According to DFT (PBE), a (10-10)-oriented surface of wurtzite BN (6.6 Å film) has a surface energy of -0.6 J/m².
At the MEAM (force field) level, a (001)-oriented surface of NiCo (space group Pmmn, no. 59) (4.3 Å film) shows a surface energy of 2.4 J/m².
At the r2SCAN+SOC level, a (100)-oriented surface of Ge2SiC (space group Pmn21, no. 31) (4.6 Å film) (remark: doubtful: it includes the strain energy of another functional's geometry) shows a surface energy of 1.4 J/m².
At the DFT (r2SCAN) level, the (001) surface of ε-FeSi (space group P213) (6.6 Å film) (remark: doubtful) shows a surface energy of 2.7 J/m².
According to DFT (PBEsol), a (11-20)-oriented surface of AlYN2 (space group R-3m, no. 166) (6.4 Å film) has a surface energy of 1.8 J/m².
According to PBE+D3, a (11-20)-oriented surface of Al2Ga3P2As3 (space group R3m, no. 160) (4.0 Å film) (remark: doubtful: it includes the strain energy of another functional's geometry) has a surface energy of 0.7 J/m².
According to DFT (PBE), a (11-20)-oriented surface of Pb2CGe (space group R3m, no. 160) (4.0 Å film) (remark: doubtful: it includes the strain energy of another functional's geometry) has a surface energy of 0.4 J/m².
According to DFT-LDA, a (110)-oriented surface of B1 SrO (7.2 Å film) has a surface energy of 1.3 J/m².